Calculated properties

* Mg2Zn3Te5 (I-4m2), +1.5% uniaxial strain along [110]: PBEsol theoretical minimum vertical band gap 1.436 eV
* LaRh2In2B (P4/mmm): HSE06 V/N 18.8 Å3/atom
* CdZn2S2Se (#119), at 2 gigapascals: Stillinger-Weber (force field) V/N 22.0 Å3/atom
* Ce3SnO8 (#221): optPBE-vdW conduction-band effective mass 0.43 mₑ